Computed values

Formula; Space group; Functional; Superconducting temperature by anisotropic Eliashberg theory in r2SCAN, with any correction for spin-orbit coupling [K]
La₂Rh₆B; Fm3̄m; anisotropic Eliashberg theory in r2SCAN; 0.3
V₂GeC MAX phase; -; anisotropic Eliashberg theory in r2SCAN; 3.3